With HSE06+D3(BJ), we obtain for Sc3TeS2 (space group P-3m1) (at 3 GPa) a computed E_gap of 0.00 eV.
With HISS, we obtain for Mn3Fe7Co2Pd2 (space group P4mm) (on the lattice of Mn3Fe7Pt2Pd2) a computed E_gap of 0.00 eV.
With SOGGA11-X, we obtain for Cs2KIrO6 (space group #225) a V/N of 18.2 A^3/atom.
Calculations on GaAl4PAs4 (space group #160) with DFT (LDA) yield a ΔE_f of -0.48 eV atom⁻¹.
Calculations on MgCd3Se4 (space group #12) (uniaxially strained by +3% along [100], zero transverse strain) with hybrid DFT (HSE06) yield a computed E_gap of 0.64 eV.
Calculations on La6UO12 (space group #148) (+1.5% biaxial strain parallel to (0001), zero out-of-plane strain) with DFT-PBEsol (remark: without LO-TO splitting) yield a highest Γ-point phonon frequency of 668 1/cm.
Calculations on La2Ir4GaGe3 (space group P-4m2) (on the lattice of La2Ir4GaSi3) with DFT (r2SCAN) yield a mean nearest-neighbor separation of 2.595 angstrom and an avg. 1NN shell distance (Ge site) of 2.469 angstrom.
Calculations on SnSSe (space group #186) (+3% biaxial strain parallel to (0001), zero out-of-plane strain) with r2SCAN+D3(BJ) (remark: without LO-TO splitting) yield a highest Γ-point phonon frequency of 310 1/cm.
With B3LYP, we obtain for Cs2PtF6 (space group #164) a computed min. direct gap of 5.063 eV.
Calculations on MgZr3As (space group #221) with DFT-PBEsol yield a computed E_gap of 0.00 eV.
With DFT-PBEsol, we obtain for NdCuSi (space group #129) a D(E) averaged from about 0.2 eV below to about 0.2 eV above E_F of 2.622 states/eV per atom, a spin polarization ratio near the Fermi energy of 85.95 % and a maximum spin magnetic moment on a single atom of 3.076 μB.
Calculations on Ge4Sn4S2Te5Se (space group #10) ((001) biaxial strain, ε = +1.5%) with SOGGA yield a computed E_gap of 0.00 eV.
Calculations on C10H8As3O6V (space group #5) with r2SCAN+D3(BJ) yield an a-axis length of 10.07 angstrom, a unit-cell edge length b of 14.24 angstrom, a cell parameter along the c axis of 6.525 angstrom, a mass density of 2.299 g/cm^3, a mean nearest-neighbor separation of 1.282 angstrom and a β (conventional cell) of 129.5 deg.
Calculations on hexagonal K3Bi (space group #194) (at 2 GPa) with DFT-PBEsol yield a computed E_gap of 0.24 eV.
Calculations on ZrTiSnS6 (space group #156) with DFT (LDA) yield a CBM effective mass of 0.68 m0.
Calculations on MgIn2O4 (space group #64) with DFT (r2SCAN) yield a CBM effective mass of 0.22 m0.
With PET-MAD-S 1.6 (machine-learned potential), we obtain for B19 MoRh (space group Pmma) a V/N of 14.5 A^3/atom.
Calculations on Ge3Sn2S3Se7 (space group P3m1) with rev-vdW-DF2 yield a V/N of 23.2 A^3/atom.
Calculations on NiB4 (space group #166) ((0001) biaxial strain, ε = -0.8%) with hybrid DFT (HSE06) yield a V/N of 7.1 A^3/atom.
Calculations on Mn3Pt4Ni4 (space group Immm) (-1.5% biaxial strain in the (001) plane) with DFT-PBEsol (remark: not the ground state) yield a d_max from Mn to its first coordination shell of 2.830 angstrom and an ε_zz (z normal to the (001) plane) of 1.222 %.
Calculations on HfTiVTa2C5 (space group #6) ((001) biaxial strain, ε = +2.4%) with MACE-MPA-0 (machine-learned potential) yield an E_strain of 21.86 meV atom⁻¹ and a mean biaxial stress (tension positive) of 13.02 GPa.
With DFT (r2SCAN), we obtain for PtLi8 (space group #139) a D(E) averaged from about 0.2 eV below to about 0.2 eV above E_F of 0.370 states/eV per atom.
Calculations on HfZr2S3Se3 (space group #8) with HSE03 yield a computed min. direct gap of 1.435 eV.
Calculations on AlYMg2 (space group #225) with PET-OMAD-S (machine-learned potential) (remark: without LO-TO splitting) yield a highest Γ-point phonon frequency of 255 1/cm.